First-principles data

Q: What does r2SCAN give for In2GaAlAsP3 [Cm] (remark: doubtful: it includes the strain energy of another functional's geometry)?
A: The energy of mixing from In2GaAlAs4 and In2GaAlP4 in the Cm structure is 1.354 meV/atom.